Calculated properties

r²SCAN+rVV10 predicts that the (100) facet of ZrNiCuSi$_{2}$ (I$\bar{4}$m2, No. 119) (3.7 Å thin film) has a work function φ of 4.0 eV.
BEEF-vdW gives Rh$_{3}$Co$_{5}$ (P2/m, No. 10) (remark: doubtful: it includes the strain energy of another functional's geometry) a formation energy from the elements of 0.1 eV per atom.